First-principles data

compound  space group  system  functional  remark  result
defect-spinel Al2S3(110) slab  -  half a layer of Al termination above Al3S6  r2SCAN  -  surface energy 0.36 J/m²
Y5Cu3  P4/mmm  (101) surface, ending in Y over Y, Y, Y and Y  r2SCAN  -  workfunction 3.34 eV
orthorhombic Ag3Zn5(010) slab  Cmmm  AgZn3 termination above Ag and, on the other side, Ag termination above 2 Zn  r2SCAN  -  average surface formation energy 0.92 J/m²; average of the principal surface stresses (mean of both faces, tension positive) 2.6 N/m
monoclinic Ca2(O2)F2(110) slab  C2/m  F termination above Ca  r2SCAN  -  filled surface-state position with respect to the VB maximum 0.37 eV; mean tensile surface stress (τ_11 + τ_22)/2 1.2 N/m
tetragonal MgZnSe2(112) slab  P-4m2  MgZnSe2 termination above MgZnSe2, from the bulk band edges  HSE06  -  E_vac − E_VBM 6.59 eV
orthorhombic NdTe2Se(010) slab  Cmcm  2 Te termination above Nd  r2SCAN+rVV10  -  cleavage energy per unit area 23.7 meV/Å²; mean tensile surface stress (τ_11 + τ_22)/2 0.0 N/m
tetragonal CuIn2PS2(100) slab  I-4m2  CuIn2PS2 termination above CuIn2PS2, from the bulk band edges  HSE06  -  E_vac − E_VBM 5.52 eV
thoreaulite (SnTa2O6)  -  substitutional In on the Sn site  r2SCAN with HSE06 band edges  -  ZPL energy for electron capture by the 0 charge state 1.64 eV; d_FC (electron capture, initial charge state 0) 0.75 eV; average phonon energy for electron capture in charge state 0 49 meV; Huang–Rhys factor S (lower bound, electron capture, q = 0) 15.4; classical barrier height E_b for radiationless electron capture at defect charge 0 0.26 eV; free-to-bound emission peak (radiative electron capture, initial q = 0) 0.89 eV
orthorhombic Ba2LaAlSe5(010) slab  Cmc21  Se termination above Se, from the bulk band edges  HSE06  -  E_vac − E_VBM 6.73 eV
orthorhombic Al4CO4  Cmc21  substitutional Mg on the Al site, site 4a at 0 0.06 0  HSE06  further charges may be stable  (1+/0) donor level above the valence band 0.21 eV; (1+/0) donor level below the conduction band 4.98 eV; (0/1−) acceptor level above the valence band 2.05 eV; (0/1−) acceptor level below the conduction band 3.14 eV
tetragonal Tb2FeGa8(101) slab  P4/mmm  Ga termination above Ga and Tb  r2SCAN  -  workfunction 4.09 eV
monoclinic GeTa2O6  Cc  substitutional N on the O site, site 4a at 0.42 0.42 0.08  r2SCAN with HSE06 band edges  -  unpaired-spin count for q = +2 1; unpaired-spin count for q = +1 0.00; unpaired-spin count for q = 0 1; unpaired-spin count for q = -1 0.00